First-principles data

Sn4GeSi3 [Cm]
functional: optB88-vdW
remark: doubtful: it includes the strain energy of another functional's geometry
mixing enthalpy with respect to Cm Ge5Si3 and Cm Sn5Si3: 8.190 meV atom⁻¹

CdMg2O4Zn [I-42m, tetragonal]
functional: HSE06 hybrid DFT
minimum optical phonon frequency ω_min at the Γ point (imaginary modes negative): 133.5 cm-1